Computed values

We ran ωB97X-D3(BJ) on the activated complex in the gas-phase protolytic reaction between SnCl2 and HBr that yields SnBrCl and HCl (singlet PES) and found that its length of the breaking Sn–Cl bond is 2.56 angstrom, its MBO of the breaking Sn–Cl bond is 0.61, its length of the breaking H–Br bond is 1.63 angstrom, its MBO of the breaking H–Br bond is 0.56, its interatomic distance R(Sn-Br) of the incipient bond is 2.78 angstrom and its Sn–Br Mayer bond order (forming bond) is 0.52.